Computed values

Formula	Symmetry	Case	Theory	Remark	Result
SnGeSi6	P-42m, #111	As_Ge defect, 1 in every 4 substituted	GGA-PBE	-	cell parameter a 5.623 Å; unit cell dimension c 5.686 Å; average distance from the dopant site to its 4 nearest neighbors 2.476 Å; volume change per atom -0.190 %
rock-salt LaAs	Fm-3m, #225	(110) surface plane, 15.3 Å thick film	r²SCAN	-	density of states within about 0.2 eV of the Fermi energy 0.163 states/eV per atom
Hg5SSe2Te2	R3m	(11-20) surface, 8.8 Å film	GGA-PBE	doubtful: it includes the strain energy of another functional's geometry	surface energy per unit area 0.05 J/m2
MnCaF4	I4/mcm, #140	Ba_Ca defect, 1 in every 4 substituted	revPBE	-	total spin moment ms of the cell 20 Bohr magnetons; maximum site-projected spin moment 4.669 Bohr magnetons
Ge	-	(111) surface plane, H-capped slab of thickness 6.7 Å	GGA-PBEsol	-	electron affinity (EA) 4.11 eV
IrRu2	C2/m, #12	(001) surface plane, 6.2 Å thick film	vdW-DF-cx	doubtful: it includes the strain energy of another functional's geometry	surface energy per unit area 3.85 J/m2
ZrS	P4/nmm	-	PW91	doubtful: it includes the strain energy of another functional's geometry	formation energy per atom -1.47 eV per atom
Pt5S2Se8	P1, #1	neutral V_S defect (site 2 of 2), 30 atoms per supercell	rVV10	-	density of states within about 0.4 eV of the Fermi energy 0.285 states/eV per atom
CuAl3Sc4	Im-3m, #229	-	GGA-PBE	doubtful: the cell and its end members may not have kept one structure	alloy formation enthalpy from the Pm-3m parent compounds ScCu and ScAl 13.05 meV/atom
Bi2SeS2	Pnma, #62	-	PET-OMat-S (machine-learned potential)	-	formation energy per atom -0.35 eV per atom
Pd2CaGe2	I4/mmm, #139	(100) surface plane, 6.5 Å thick film	GGA-PBE	-	avg. NN distance rNN 2.606 Å; film thickness (nucleus to nucleus) 4.628 Å; shortest interatomic distance 2.438 Å
ZrHfC	Pmn21, #31	Na_Hf defect, 1 in every 8 substituted	r²SCAN	-	cell parameter a 3.385 Å; b-axis length 5.470 Å; unit cell dimension c 5.483 Å; average distance from the dopant site to its 3 nearest neighbors 2.438 Å; volume change per atom 0.816 %